DFT results

[HSE06] monoclinic Ga₆P₅Sb (Cm), neutral Ga antisite on the P site (site 3 of 3), vs. pure elements, 36 atoms/cell (remark: doubtful: it includes the strain energy of another functional's geometry): E_form = 1.9 eV